Calculated properties

[HSE06@PBE] Cd4 Pb1 Se5 [Imm2]: computed smallest direct gap = 1.949 eV